Crystal  Space group  Method  Remark  Hole mass (harmonic mean over directions) [m_e]
SnBrCl  Cmmm  GLLB-SC  -  0.717
face-centered cubic argon  -  GLLB-SC  doubtful: the result may owe much to the strain of another method's geometry  3.506